Crystal	System	Method	Remark	Result
Mo(110) surface with a 1/2 ML (2×1) oxygen overlayer in threefold sites	C atom (bonded to 3 H and Si; one of 3 alike) of intact adsorbed SiHMe3, surface concentration Γ = 0.89 nm⁻²	PBEsol ΔSCF on r2SCAN+rVV10 geometries	not checked against measurements; at best metastable, as a reacted form is lower; the hole is probably overscreened in this small cell	core-level C 1s binding-energy shift (relative to C bonded to 3 H and Si in gaseous SiHMe3, after adding the adsorbate-free surface's work function) -0.61 eV
α-cristobalite SiO2(101) with 4.9 Q³ silanols/nm²	C atom (in C3H7Cl2HfO; bonded to H, O and 2 C) of the adsorbed product of the step O-HfCl3* + iPrOH → O-HfCl2(OiPr)* + HCl (earlier: HfCl4 binds at O-H and loses Cl as HCl), surface concentration Γ = 0.61 nm⁻²	r2SCAN ΔSCF on r2SCAN+rVV10 geometries	not checked against measurements; the product may have lower forms	core-level C 1s binding-energy shift (relative to C bonded to H, O and 2 C in gaseous iPrOH) -0.30 eV; initial-state part of the C 1s shift (relative to C bonded to H, O and 2 C in gaseous iPrOH) 0.58 eV; final-state (screening) part of the C 1s shift (relative to C bonded to H, O and 2 C in gaseous iPrOH) -0.88 eV
β-Si3N4	C substitutional on N next to a Ti substitutional on Si, charge -1, on the N site with 3 Si at 1.73 to 1.74 Å, atom: C with 2 Si at 1.75 Å and 1 Ti at 1.86 Å, part of the defect	HSE06 ΔSCF on r2SCAN geometries	such values missed their lab check	ΔEB(C 1s) relative to C_Si (q = 0) -9.01 eV
a-HfO2 with OH coverage of 6.7 nm⁻²	C atom (bonded to 3 H and N; one of 8 alike) of intact adsorbed Sn(NMe2)4, surface concentration Γ = 0.84 nm⁻²	PBEsol ΔSCF on r2SCAN+rVV10 geometries	not checked against measurements; one small patch, and a learned potential made the glass; at best metastable, as a reacted form is lower; a bond of the surface opens	ΔEB(C 1s) vs. gas-phase Sn[N(CH3)2]4 (C bonded to 3 H and N) -0.55 eV
hydroxylated m-ZrO2(-111) slab with 4.5 bridge-bonded OH per nm² of surface	C atom (in CHO2; bonded to H and 2 O) of reacted HCOOH (split into CHO2 (on Zr) and H (on O)), surface concentration Γ = 0.75 nm⁻²	PBEsol ΔSCF on r2SCAN+rVV10 geometries	not checked against measurements; other products may be lower; less sure, as electrons probably drifted into a level that the hole pulls down	C 1s CLS (ref. C bonded to H and 2 O in HCOOH gas) -2.24 eV
bare W(110)	C atom (in C8H8O2Ru; bonded to H, 2 C and Ru; one of 4 alike) of reacted tricarbonyl(1,3-cyclohexadiene)ruthenium (split into C8H8O2Ru (on W) and CO (on W)), coverage 0.88 per nm²	r2SCAN ΔSCF on r2SCAN+rVV10 geometries	not checked against measurements; other products may be lower	core-level C 1s binding-energy shift (relative to C bonded to H, 2 C and Ru in gaseous Ru(chd)(CO)3, 1.43, 1.51 and 2.22 Å from its heavy neighbours, after adding the adsorbate-free surface's work function) -1.54 eV; initial-state part of the C 1s shift (relative to C bonded to H, 2 C and Ru in gaseous Ru(chd)(CO)3, 1.43, 1.51 and 2.22 Å from its heavy neighbours, after adding the adsorbate-free surface's work function) 0.77 eV; final-state (screening) part of the C 1s shift (relative to C bonded to H, 2 C and Ru in gaseous Ru(chd)(CO)3, 1.43, 1.51 and 2.22 Å from its heavy neighbours, after adding the adsorbate-free surface's work function) -2.31 eV
diamond (C)	Li at a substitutional site, charge -3, atom: C with 3 C at 1.48 Å and 1 Li at 1.73 Å, 1.7 Å from the defect	HSE06 ΔSCF on r2SCAN geometries	such values missed their lab check	C 1s core-level binding energy shift from the defect-free crystal -6.01 eV
pristine ruthenium (0001) substrate	C atom (in CH3Ga; bonded to 3 H and Ga) of reacted GaMe3 (split into CH3Ga (on Ru) and 2 × CH3 (on Ru)), surface concentration Γ = 0.99 nm⁻²	r2SCAN ΔSCF on r2SCAN+rVV10 geometries	not checked against measurements; other products may be lower	C 1s binding energy shift with respect to C bound to 3 H and one Ga in gaseous trimethylgallium after addition of the adsorbate-free substrate's work function -0.84 eV; initial-state part of the C 1s shift (relative to C bonded to 3 H and Ga in gaseous GaMe3, after adding the adsorbate-free surface's work function) 1.30 eV; final-state (screening) part of the C 1s shift (relative to C bonded to 3 H and Ga in gaseous GaMe3, after adding the adsorbate-free surface's work function) -2.14 eV
bare Ir(111)	C atom (bonded to H and 2 C, and to Ir of the surface; C-C 1.48 to 1.52 Å, C-surface Ir 2.12 Å; one of 3 alike) of intact adsorbed CpH, coverage 0.98 per nm²	PBEsol ΔSCF on r2SCAN+rVV10 geometries	not checked against measurements	core-level C 1s binding-energy shift (relative to C bonded to H and 2 C in gaseous CpH, 1.35 and 1.46 Å from its heavy neighbours, after adding the adsorbate-free surface's work function) -0.98 eV
SiO2/4H-SiC(11-20)	C atom (bonded to 4 Si at 1.88 to 1.89 Å; 6.8 Å into the 4H-SiC from the interface) in a stack	HSE06 ΔSCF	atoms' shifts narrowly missed their lab check; one small model of the interface	C 1s CLS vs. mean BE inside 4H-SiC 0.01 eV
clean a-InGaZnO4 slab	C atom (bonded to 3 H and C; C-C 1.53 Å; one of 3 alike) of intact adsorbed SiH3(NiPr2), surface concentration Γ = 0.86 nm⁻²	HSE06 ΔSCF on r2SCAN+rVV10 geometries	not checked against measurements; one small patch, and a learned potential made the glass; partly dissociated, with a bond stretched by over 18%; at best metastable, as a reacted form is lower; a bond of the surface opens	C 1s BE shift (reference: C attached to C and 3 H in SiH3(NiPr2) vapor) 0.78 eV
4H-SiC	native C interstitial next to a native C interstitial, 4H polytype, charge 0, on the C site with 4 Si at 1.88 to 1.90 Å, atom: C with 2 C at 1.35 to 1.45 Å and 2 Si at 1.75 to 2.16 Å, part of the defect	r2SCAN ΔSCF	such values missed their lab check	C 1s XPS chemical shift vs. the mean of all carbon sites in the defect-free crystal 0.25 eV; initial-state C 1s binding-energy shift with respect to the C site average in the pristine crystal 0.28 eV; final-state contribution to the C 1s core-level shift relative to the average over C sites in the perfect crystal -0.03 eV